DFT results

crystal & space group & functional & longitudinal sound velocity v$_l$ (polycrystalline) [km/s] & shear sound speed (polycrystalline) [km/s] & θ$_D$ from the mean sound velocity [K] \\
\hline
Cu9 Li1 Pd2 & P-3m1 & DFT (PBEsol) & 4.953 & 2.433 & 355.3 \\
Pd9CdIn2 & P-3m1 & DFT (PBEsol) & 4.416 & 1.874 & 252.4 \\
Rb2InBiBr5Cl & P1 & DFT (PBEsol) & 2.281 & 1.071 & 106.8 \\
Al1 Cu1 Mg1 S4 Zn1 & I-4 & DFT (PBEsol) & 5.918 & 2.944 & 366.0 \\
Nb1 Rh1 Ta1 Ti1 & F-43m & PET-OMAD-S (machine-learned potential) & 4.973 & 2.499 & 332.2 \\
Al1 Ga1 K2 S4 & C2 & DFT (PBEsol) & 3.571 & 2.015 & 224.4 \\
Mg4 S4 Se1 Te1 Zn2 & Cm & DFT (PBEsol) & 4.992 & 2.417 & 282.6 \\
Al1 Ir1 Ru1 Ti1 & F-43m & PET-OMat-S (machine-learned potential) & 5.916 & 3.349 & 458.3 \\
K4 S3 Se1 & P3m1 & DFT (PBEsol) & 3.685 & 2.117 & 225.1 \\
Ni4 Sc1 Ti1 & F-43m & MACE-MPA-0 (machine-learned potential) & 6.125 & 3.129 & 443.0 \\
Co4 Ir1 Ti1 & F-43m & MACE-MPA-0 (machine-learned potential) & 5.533 & 2.894 & 418.0 \\
Co1 Ir1 Si4 Ti2 Zr2 & C222 & DFT (PBEsol) & 6.018 & 2.981 & 401.0 \\
Ga1 O1 Sr3 & Pm-3m & PET-OMAD-S (machine-learned potential) & 4.258 & 2.575 & 285.9 \\
half-Heusler TaPtGa & - & PET-OMAD-S (machine-learned potential) & 4.439 & 2.196 & 280.2 \\
RhPtZnSn & Pmmm & DFT (PBEsol) & 4.539 & 2.170 & 292.4 \\
Ti2NbZn & Fm-3m & PET-OMat-S (machine-learned potential) & 5.107 & 2.315 & 305.1 \\
Au2 Cs2 K1 P2 Rb1 & Pm & DFT (PBEsol) & 2.378 & 1.205 & 127.8 \\
Ni1 O3 Sr2 & Immm & DFT (PBEsol) & 6.037 & 3.471 & 478.5 \\
Ag4 Pd1 Rh1 & Pmmm & hybrid DFT (HSE06) & 3.941 & 1.905 & 250.4 \\
Cu3Ge & Pm-3m & PET-OMAD-S (machine-learned potential) & 4.383 & 2.030 & 295.5 \\
Cl4 La4 S3 Se1 & Pm & DFT (PBEsol) & 4.693 & 2.496 & 291.1 \\
Au1 N1 Nb3 & Pm-3m & MACE-MPA-0 (machine-learned potential) & 6.034 & 2.884 & 388.5 \\
Ga1 In1 Se4 Zn1 & I-4 & N12 & 3.555 & 2.053 & 231.0 \\
sodium oxide & Fm-3m & DFT (PBEsol) & 6.131 & 3.637 & 496.5 \\
As1 Cs2 H4 P1 & Imm2 & DFT (PBEsol) & 2.595 & 1.540 & 182.8 \\
Ir1 Ru3 Sc4 & Im-3m & DFT (PBEsol) & 5.414 & 2.821 & 373.2 \\
Al1 As5 Ga4 In1 P1 & Pmm2 & GFN1-xTB (tight binding) & 4.496 & 2.366 & 274.9 \\
TiNbRu3Al & Amm2 & DFT (PBEsol) & 6.617 & 3.622 & 495.4 \\
Hf3 Zn1 & Pm-3m & PET-OMat-S (machine-learned potential) & 3.841 & 2.173 & 264.9 \\
Pb1 Rh4 Si3 Y4 & I4mm & DFT (PBEsol) & 4.905 & 2.737 & 337.8 \\
La2 Ni2 Rh1 & Immm & DFT (PBEsol) & 3.763 & 1.392 & 176.6 \\
Ba1 Ca2 Na3 P2 Sb1 & Amm2 & DFT (PBEsol) & 4.667 & 2.800 & 311.9 \\